Compound & Symmetry & Functional & Remark & E$_f$ [eV/atom] \\
\hline
trigonal ordered ZrS$_{0.5}$Se$_{0.5}$Te & P3m1 & DFT-LDA & - & -1.20 \\
cubic Sc$_4$CuRu$_3$ & Im$\bar{3}$m & DFT (PBEsol) & - & -0.48 \\
tetragonal Cu$_3$InSb$_2$ & I4/mmm & r2SCAN+rVV10 & doubtful: it includes the strain energy of another functional's geometry & 0.16 \\
cubic NaLaRuH$_6$ & F$\bar{4}$3m & RPA@r2SCAN & - & -0.50 \\